DFT (r2SCAN) gives Ca3Rh7B2 (R-3m, no. 166) an ε_2 at 3 eV excluding the intraband (Drude) term of 10 and an ε_2 at 5 eV excluding the intraband (Drude) term of 6.6.